Relaxed structures from a DFT study of C on As's site at the Al core of the 30° Shockley partial in AlAs (F-43m)

They can include metastable forms and reference structures, such as a clean host or a free molecule. Learned potentials proposed many of the starting structures, and made any amorphous part.

The defect in the dipole's cell (Al288As287C, charge +2, net moment 1 μB), relaxed in r2SCAN:
576
Lattice="21.4726 -19.6914 0.9582 20.3661 19.6914 -0.876 0 0 16.0645" pbc="T T T"
As 12.512 9.418 -0.373
Al 14.847 10.234 -0.259
Al 28.778 10.224 -0.313
As 17.219 6.145 -0.202
As 24.193 6.135 -0.164
Al 19.544 6.954 -0.168
Al 26.502 6.955 -0.213
As 19.514 9.413 -0.19
As 26.469 9.407 -0.232
Al 21.836 10.225 -0.183
As 14.87 12.706 -0.243
As 21.834 12.684 -0.155
Al 17.207 13.515 -0.168
Al 24.15 13.498 -0.183
As 21.957 2.858 -0.078
Al 17.291 3.689 -0.131
Al 24.263 3.681 -0.097
As 17.262 15.981 -0.088
As 24.168 15.956 -0.111
Al 19.602 16.809 -0.06
Al 15.243 0.417 0.044
Al 31.3 3.694 -0.017
As 12.997 -0.461 0.127
As 19.775 -0.413 0.061
As 26.787 -0.409 0.074
Al 22.083 0.405 0.055
Al 19.908 -2.868 0.174
Al 13.019 -2.924 0.279
Al 26.923 -2.864 0.253
As 29.339 -6.953 0.392
As 31.676 -3.598 0.384
Al 10.747 -6.309 0.46
Al 31.663 -6.1 0.485
As 10.781 -3.898 0.466
As 8.408 -7.026 0.589
Al 6.104 -2.907 0.704
Al 34.006 -2.805 0.777
As 6.144 -0.433 0.843
Al 3.904 0.441 0.946
As 41.239 -0.416 1.044
As 34.191 -0.306 1.086
Al 38.941 0.429 1.093
As 4.229 2.885 1.197
Al 6.593 3.682 1.268
As 6.65 6.144 1.372
Al 34.176 3.682 1.474
As 34.547 6.135 1.494
Al 32.261 1.113 1.568
C 32.272 3.045 1.613
Al 8.997 6.928 1.555
Al 11.344 10.256 1.612
As 11.441 2.818 1.665
As 13.707 6.139 1.711
Al 29.983 6.997 1.662
As 29.95 9.44 1.678
As 9.595 -0.616 1.752
Al 13.765 3.678 1.788
Al 27.718 3.695 1.847
As 20.711 6.136 1.849
As 27.678 6.151 1.781
Al 16.038 6.957 1.791
Al 23.027 6.951 1.841
As 16.02 9.421 1.761
As 22.995 9.407 1.823
Al 18.35 10.231 1.815
Al 25.309 10.22 1.784
As 18.362 12.695 1.841
As 25.301 12.675 1.809
As 18.466 2.865 1.901
As 25.428 2.861 1.917
Al 20.783 3.681 1.917
Al 20.688 13.51 1.862
As 20.734 15.972 1.94
Al 23.057 16.803 1.923
As 16.315 -0.413 2.107
As 23.279 -0.421 2.067
As 30.319 -0.291 2.088
Al 11.786 0.402 2.054
Al 18.619 0.412 2.066
Al 25.579 0.412 2.053
As 18.736 -16.807 2.183
Al 21.063 -15.979 2.152
As 21.138 -13.521 2.236
Al 23.466 -12.702 2.249
As 21.088 -3.692 2.189
Al 16.444 -2.87 2.212
Al 23.404 -2.876 2.199
Al 16.492 -12.721 2.292
As 16.516 -10.259 2.323
As 23.496 -10.238 2.281
Al 18.833 -9.431 2.28
Al 25.825 -9.421 2.328
As 18.821 -6.971 2.267
As 25.832 -6.95 2.304
Al 14.185 -6.164 2.347
Al 21.139 -6.151 2.253
As 14.145 -3.705 2.307
As 28.154 -3.638 2.294
Al 30.487 -2.786 2.345
Al 28.162 -6.123 2.377
Al 9.565 -3.018 2.392
As 30.494 -10.281 2.472
Al 11.899 -9.447 2.458
As 11.884 -7.001 2.492
As 32.835 -6.947 2.519
Al 7.245 -6.215 2.609
Al 35.172 -6.145 2.704
As 7.256 -3.763 2.662
Al 7.495 0.411 2.731
As 35.212 -3.661 2.77
Al 37.575 -2.876 2.879
As 2.824 -0.423 2.96
Al 0.533 0.424 3.008
As 37.737 -0.41 3.072
Al 35.471 0.491 3.108
As 7.815 2.821 3.262
Al 31.304 3.676 3.276
As 35.578 2.929 3.363
Al 33.432 6.998 3.503
Al 10.187 3.587 3.606
As 10.18 6.073 3.592
As 31.152 6.125 3.613
As 12.511 9.416 3.643
Al 12.51 6.936 3.697
Al 28.788 10.234 3.697
As 14.948 2.858 3.836
As 28.974 2.924 3.81
As 17.213 6.137 3.814
As 24.199 6.139 3.848
Al 19.539 6.952 3.849
Al 26.507 6.963 3.785
As 19.515 9.412 3.826
As 26.476 9.416 3.782
Al 14.843 10.239 3.754
Al 21.837 10.228 3.833
As 14.86 12.715 3.767
Al 17.2 13.514 3.847
Al 24.165 13.509 3.833
As 21.96 2.86 3.937
Al 17.28 3.678 3.889
Al 24.263 3.685 3.915
As 21.845 12.69 3.86
As 17.247 15.979 3.925
As 24.215 15.974 3.903
Al 29.01 0.495 4.023
Al 19.585 16.806 3.956
As 19.811 -0.416 4.068
As 26.75 -0.413 4.087
Al 15.089 0.409 4.081
Al 22.109 0.408 4.06
As 22.206 -16.809 4.153
Al 17.555 -15.968 4.179
Al 24.544 -15.984 4.169
Al 19.978 -12.699 4.249
As 17.615 -3.695 4.216
As 24.595 -3.688 4.226
Al 19.92 -2.872 4.187
As 12.751 -0.429 4.19
As 17.657 -13.517 4.284
As 24.62 -13.524 4.259
Al 26.956 -12.714 4.327
As 19.999 -10.24 4.284
As 26.991 -10.246 4.348
Al 15.376 -9.43 4.341
Al 22.322 -9.423 4.284
As 15.358 -6.977 4.337
As 22.313 -6.962 4.269
Al 17.665 -6.152 4.276
Al 24.637 -6.151 4.297
Al 12.96 -2.883 4.299
Al 26.916 -2.868 4.267
As 13.071 -10.257 4.432
As 29.339 -6.954 4.408
As 31.693 -3.61 4.414
Al 29.326 -9.437 4.455
Al 10.692 -6.149 4.484
Al 31.666 -6.11 4.5
As 10.647 -3.659 4.497
As 8.401 -7.005 4.605
Al 6.175 -2.905 4.715
Al 34.053 -2.886 4.801
As 6.426 -0.437 4.81
Al 4.084 0.411 4.931
As 34.309 -0.421 5.105
As 41.18 -0.418 5.064
Al 38.89 0.431 5.112
As 4.257 2.868 5.202
Al 6.609 3.671 5.266
As 6.658 6.137 5.375
As 32.244 3.047 5.545
Al 34.577 3.768 5.455
As 34.584 6.209 5.51
Al 32.259 0.676 5.631
Al 9 6.927 5.564
Al 29.984 6.947 5.638
Al 11.343 10.253 5.629
As 11.398 2.788 5.706
As 13.695 6.12 5.732
As 29.958 9.402 5.672
Al 13.743 3.653 5.814
Al 27.753 3.709 5.813
As 27.673 6.153 5.788
Al 16.03 6.948 5.806
As 16.016 9.414 5.772
As 22.994 9.405 5.838
Al 18.347 10.226 5.829
Al 25.308 10.214 5.798
As 25.296 12.668 5.83
As 18.471 2.864 5.914
As 25.454 2.866 5.916
Al 20.786 3.68 5.932
As 20.713 6.136 5.864
Al 23.029 6.949 5.854
As 18.362 12.691 5.852
Al 20.689 13.509 5.873
As 20.738 15.972 5.944
Al 23.062 16.808 5.924
Al 18.63 0.411 6.048
As 16.333 -0.42 6.059
As 23.268 -0.418 6.089
As 30.184 -0.41 6.091
Al 25.564 0.415 6.073
As 18.699 -16.804 6.177
Al 21.038 -15.981 6.16
As 21.128 -13.523 6.25
As 21.088 -3.688 6.209
Al 16.443 -2.876 6.21
Al 23.403 -2.874 6.216
Al 16.529 -12.679 6.311
Al 23.455 -12.702 6.265
As 16.532 -10.228 6.346
As 23.486 -10.242 6.296
Al 18.847 -9.416 6.299
Al 25.816 -9.433 6.346
As 18.826 -6.959 6.288
As 25.815 -6.967 6.32
Al 14.188 -6.173 6.344
Al 21.143 -6.147 6.272
As 14.145 -3.716 6.283
As 28.115 -3.684 6.311
Al 11.66 0.388 6.273
Al 11.898 -9.459 6.436
As 11.886 -7.014 6.436
Al 28.143 -6.155 6.395
Al 30.444 -2.87 6.372
As 30.493 -10.283 6.485
As 32.834 -6.952 6.539
Al 7.241 -6.226 6.636
Al 9.538 -3.015 6.63
Al 35.175 -6.163 6.736
As 7.233 -3.779 6.716
As 35.221 -3.688 6.822
Al 37.579 -2.885 6.905
As 2.851 -0.415 6.904
Al 0.552 0.423 6.974
Al 7.364 0.434 6.953
As 37.731 -0.419 7.114
Al 35.458 0.469 7.193
As 9.54 -0.608 7.253
As 7.774 2.855 7.299
As 35.653 2.906 7.451
Al 33.44 7.019 7.54
Al 10.163 3.604 7.636
As 10.17 6.084 7.611
Al 31.105 3.777 7.65
As 31.128 6.21 7.666
Al 12.506 6.936 7.713
As 12.511 9.414 7.659
Al 28.786 10.204 7.699
As 14.973 2.86 7.85
As 17.22 6.146 7.83
Al 26.505 6.951 7.807
As 19.514 9.413 7.842
As 26.473 9.401 7.796
Al 14.847 10.227 7.772
As 14.872 12.697 7.787
Al 24.15 13.496 7.849
As 21.966 2.859 7.949
As 28.857 2.891 7.859
Al 17.293 3.69 7.903
Al 24.275 3.679 7.923
As 24.197 6.132 7.863
Al 19.545 6.954 7.865
Al 21.836 10.224 7.85
As 21.833 12.683 7.877
Al 17.208 13.508 7.863
As 17.268 15.972 7.94
As 24.167 15.956 7.921
Al 19.606 16.806 7.97
As 19.775 -0.412 8.089
As 26.729 -0.424 8.1
Al 15.244 0.416 8.076
Al 22.083 0.405 8.079
Al 28.997 0.459 8.066
As 22.206 -16.809 8.151
Al 17.609 -15.972 8.227
Al 24.547 -15.988 8.169
As 17.597 -3.686 8.233
As 24.584 -3.695 8.243
Al 19.908 -2.868 8.203
As 12.997 -0.462 8.159
As 17.667 -13.516 8.304
As 24.621 -13.528 8.265
Al 19.986 -12.698 8.27
Al 26.959 -12.727 8.337
As 20.004 -10.24 8.302
Al 22.324 -9.426 8.303
As 22.312 -6.966 8.286
Al 24.633 -6.156 8.315
Al 17.656 -6.143 8.294
Al 13.019 -2.926 8.31
Al 26.902 -2.88 8.287
As 26.99 -10.258 8.362
As 13.054 -10.225 8.45
Al 15.369 -9.416 8.361
As 15.343 -6.962 8.357
As 29.335 -6.965 8.426
As 31.686 -3.62 8.438
Al 29.324 -9.446 8.472
Al 10.748 -6.313 8.49
Al 31.663 -6.117 8.521
As 10.782 -3.901 8.498
As 8.412 -7.041 8.613
Al 6.103 -2.909 8.737
Al 34.043 -2.857 8.831
As 6.142 -0.434 8.875
Al 3.902 0.44 8.975
As 41.251 -0.42 9.067
Al 38.956 0.422 9.116
As 34.225 -0.388 9.164
As 4.221 2.884 9.227
Al 6.587 3.68 9.299
As 6.647 6.142 9.404
Al 34.565 3.782 9.497
As 34.591 6.217 9.533
Al 8.995 6.924 9.588
Al 11.343 10.249 9.647
As 11.44 2.817 9.697
As 32.246 3.052 9.696
As 13.707 6.138 9.744
Al 29.96 7.002 9.696
As 29.949 9.442 9.706
As 9.594 -0.618 9.785
Al 13.765 3.677 9.82
As 27.668 6.151 9.815
Al 16.039 6.956 9.824
As 16.019 9.42 9.795
Al 18.35 10.229 9.848
Al 25.315 10.216 9.815
As 25.302 12.671 9.84
As 18.475 2.866 9.933
As 25.427 2.859 9.95
Al 27.715 3.703 9.889
As 20.716 6.135 9.881
Al 23.034 6.947 9.874
As 22.999 9.404 9.854
As 18.362 12.692 9.875
Al 20.688 13.509 9.895
Al 20.796 3.679 9.951
As 20.734 15.971 9.973
Al 23.057 16.803 9.956
As 16.318 -0.411 10.139
As 23.259 -0.423 10.1
As 30.125 -0.427 10.102
Al 11.786 0.401 10.086
Al 18.623 0.413 10.099
Al 25.553 0.408 10.09
As 18.747 -16.812 10.213
Al 21.07 -15.983 10.182
As 21.083 -3.69 10.221
Al 16.445 -2.868 10.244
Al 23.396 -2.878 10.232
Al 32.262 0.687 10.159
As 21.137 -13.525 10.268
Al 16.538 -12.676 10.329
Al 23.464 -12.709 10.281
As 23.489 -10.247 10.313
Al 18.849 -9.415 10.313
As 18.825 -6.959 10.299
As 25.811 -6.974 10.337
Al 21.141 -6.147 10.286
As 14.146 -3.704 10.339
As 28.101 -3.695 10.328
As 16.534 -10.226 10.357
Al 25.816 -9.438 10.36
Al 14.186 -6.162 10.379
Al 28.137 -6.162 10.411
Al 9.565 -3.021 10.423
Al 30.424 -2.869 10.386
As 30.491 -10.286 10.505
Al 11.901 -9.449 10.491
As 11.885 -7.003 10.524
As 32.837 -6.958 10.556
Al 7.25 -6.227 10.637
Al 35.18 -6.172 10.746
As 7.257 -3.772 10.692
As 35.237 -3.702 10.82
Al 7.493 0.41 10.763
Al 37.594 -2.891 10.915
As 2.827 -0.423 10.991
Al 0.537 0.423 11.038
As 37.806 -0.432 11.106
Al 35.538 0.424 11.157
As 7.813 2.821 11.293
As 35.67 2.88 11.459
Al 10.186 3.586 11.638
As 10.179 6.072 11.625
Al 33.443 7.007 11.571
As 31.117 6.251 11.703
Al 12.509 6.934 11.73
As 12.511 9.414 11.678
Al 28.793 10.225 11.74
Al 31.122 3.832 11.771
As 17.215 6.137 11.847
Al 26.51 6.961 11.834
As 26.479 9.413 11.817
Al 14.845 10.233 11.793
As 14.864 12.706 11.813
As 14.95 2.858 11.868
As 28.88 2.876 11.895
Al 17.283 3.678 11.92
As 24.203 6.136 11.885
Al 19.542 6.951 11.881
As 19.516 9.412 11.858
Al 21.839 10.227 11.865
As 21.846 12.689 11.892
Al 17.202 13.509 11.884
Al 24.166 13.507 11.864
As 24.215 15.973 11.935
As 21.973 2.861 11.976
Al 24.282 3.682 11.964
As 17.252 15.973 11.968
Al 19.588 16.805 11.992
As 19.812 -0.414 12.105
As 26.697 -0.429 12.127
Al 15.091 0.409 12.113
Al 22.11 0.408 12.102
Al 28.969 0.421 12.101
As 22.202 -16.809 12.192
Al 17.613 -15.975 12.243
Al 24.541 -15.986 12.204
As 17.615 -3.692 12.25
Al 19.921 -2.87 12.223
As 12.752 -0.429 12.222
As 17.669 -13.518 12.321
As 24.619 -13.526 12.293
Al 19.987 -12.698 12.286
As 20.002 -10.239 12.318
Al 22.323 -9.426 12.318
As 22.307 -6.966 12.302
Al 24.63 -6.159 12.331
Al 17.668 -6.147 12.311
As 24.577 -3.699 12.26
Al 12.961 -2.883 12.332
Al 26.893 -2.881 12.303
Al 26.955 -12.716 12.361
As 26.99 -10.249 12.382
Al 15.38 -9.421 12.379
As 15.359 -6.97 12.371
As 29.339 -6.96 12.441
As 31.697 -3.613 12.441
As 13.074 -10.248 12.468
Al 29.325 -9.44 12.49
Al 10.693 -6.15 12.516
Al 31.667 -6.11 12.533
As 10.648 -3.66 12.529
As 8.403 -7.011 12.639
Al 6.175 -2.908 12.745
Al 34.067 -2.876 12.822
As 6.425 -0.439 12.842
Al 4.083 0.41 12.965
As 41.203 -0.421 13.101
Al 32.246 0.707 13.15
As 34.377 -0.431 13.154
Al 38.92 0.431 13.154
As 4.257 2.868 13.236
Al 6.609 3.672 13.299
As 6.659 6.138 13.409
Al 34.572 3.762 13.503
As 34.59 6.207 13.558
Al 9.001 6.928 13.598
As 11.398 2.788 13.738
As 29.953 9.425 13.739
Al 11.344 10.258 13.662
As 32.266 3.035 13.784
Al 13.743 3.653 13.845
As 13.696 6.12 13.764
As 27.671 6.152 13.839
Al 16.031 6.946 13.84
Al 29.973 6.976 13.755
As 16.017 9.412 13.809
Al 25.309 10.215 13.833
As 18.472 2.864 13.946
Al 27.765 3.705 13.922
As 20.714 6.136 13.896
Al 23.03 6.949 13.889
As 22.995 9.405 13.87
Al 18.349 10.226 13.863
As 18.364 12.69 13.889
As 25.296 12.669 13.862
Al 20.69 13.509 13.907
As 25.462 2.866 13.984
Al 20.787 3.68 13.965
As 20.739 15.972 13.981
Al 23.062 16.808 13.958
As 16.334 -0.419 14.093
As 23.269 -0.418 14.135
As 30.258 -0.37 14.096
Al 18.631 0.411 14.084
Al 25.567 0.414 14.129
Al 21.045 -15.98 14.212
As 21.088 -3.687 14.245
Al 16.444 -2.875 14.245
As 18.713 -16.805 14.255
As 21.132 -13.522 14.288
Al 16.531 -12.678 14.345
Al 23.458 -12.701 14.3
As 23.489 -10.24 14.33
Al 18.849 -9.415 14.333
As 18.827 -6.958 14.322
Al 21.143 -6.146 14.307
As 14.146 -3.713 14.317
As 28.119 -3.676 14.336
Al 23.403 -2.874 14.254
Al 11.66 0.388 14.304
As 16.535 -10.227 14.379
Al 25.818 -9.43 14.379
As 25.818 -6.964 14.353
Al 14.189 -6.17 14.38
Al 28.146 -6.147 14.424
Al 30.439 -2.825 14.374
As 30.494 -10.281 14.52
Al 11.898 -9.454 14.477
As 11.886 -7.009 14.471
As 32.834 -6.947 14.573
Al 7.241 -6.226 14.668
As 7.234 -3.779 14.748
Al 9.539 -3.015 14.661
Al 35.173 -6.151 14.772
As 35.215 -3.671 14.86
Al 37.575 -2.874 14.939
As 2.853 -0.415 14.942
Al 0.555 0.424 15.017
Al 7.364 0.434 14.985
As 37.749 -0.411 15.145
Al 35.485 0.503 15.207
As 9.54 -0.608 15.284
As 7.776 2.855 15.331
As 35.583 2.928 15.545
As 10.172 6.085 15.643
Al 33.427 7.019 15.592
Al 10.164 3.605 15.668
As 31.148 6.146 15.734
Al 12.507 6.938 15.745
As 14.971 2.86 15.881
As 28.959 2.919 15.94
Al 29.065 0.486 16.094
As 22.215 -16.81 16.197
Al 24.553 -15.986 16.207
Al 17.553 -15.972 16.286
As 17.661 -13.519 16.34
As 24.625 -13.525 16.3
Al 19.98 -12.699 16.305
As 20.003 -10.24 16.336
Al 22.325 -9.422 16.337
As 22.318 -6.962 16.319
Al 17.655 -6.145 16.328
Al 24.641 -6.147 16.348
As 17.598 -3.687 16.267
As 24.601 -3.685 16.278
Al 26.962 -12.722 16.371
As 26.994 -10.251 16.396
Al 15.368 -9.42 16.396
As 15.343 -6.964 16.391
As 13.054 -10.224 16.484
Al 29.326 -9.437 16.505
